Computed values

Task: estimate the DFT-PBE result for a neutral Hf vacancy (next to 3 C and 3 N) in TiHf2CN2 (space group P3m1) (24 atoms per supercell).
Answer: density of states within about 0.4 eV of the Fermi level 0.190 states/eV per atom